Simulation summary

According to r²SCAN, Y3Ge3Si2 (P-62m, No. 189) has an orbital-resolved DOS at E_F for Y 4d (eV⁻¹ per Y atom) of 0.60, an orbital-resolved DOS at E_F for Ge 4s (eV⁻¹ per Ge atom) of 0.073, an orbital-resolved DOS at E_F for Ge 4p (eV⁻¹ per Ge atom) of 0.31 and an orbital-resolved DOS at E_F for Si 3p (eV⁻¹ per Si atom) of 0.22.
At the r²SCAN level, Pt9TaY2 (P4/mmm, No. 123) shows a single-crystal elastic constant C11 of 304 GPa, a single-crystal elastic constant C12 of 169 GPa, a single-crystal elastic constant C13 of 163 GPa, a single-crystal elastic constant C33 of 297 GPa, a single-crystal elastic constant C44 of 109 GPa and a single-crystal elastic constant C66 of 115 GPa.
According to r²SCAN, LaMgGa3 (Cmcm) has a Ga–Ga nearest-neighbor distance of 2.45 Å, a d_NN(Mg–Ga) of 2.71 Å and a d_NN(La–Ga) of 3.27 Å.
According to r²SCAN, IrGaCaO6 (P-31c, No. 163) has a cell volume per atom of 12.5 A^3/atom.
At the r²SCAN+rVV10 level, CdLiNa2Br5 (Cmc2_1, No. 36) shows a cell volume per atom of 26.3 A^3/atom.
According to r²SCAN, Sc6SnAs2Te3 (C2/m) has an orbital-resolved DOS at E_F for Te 5p (eV⁻¹ per Te atom) of 0.078.
According to r²SCAN+rVV10, CsKSnF4 (I4mm) has a density of states effective mass for electrons of 5.0 m₀, an electron effective density of states (Nc) at 300 K of 2.8e+20 cm⁻³, an energy of the next conduction band above the lowest one of 1.42 eV, a m_h of 2.3 m₀, a hole density-of-states effective mass of 3.9 m₀ and a VB effective density of states at 300 K of 1.9e+20 cm⁻³.
At the r²SCAN level, Pt4U3 (R-3, No. 148) (remark: metallic, and in good metals electrons carry most of the heat) shows a B/G ratio of 5.02, a longitudinal acoustic velocity of 3.04 km/s, a transverse acoustic velocity of 1.21 km/s, a mean sound speed of 1.37 km/s, a characteristic Debye temperature Θ of 147 K and a minimal lattice thermal conductivity (k_min) of 0.40 W/(m·K).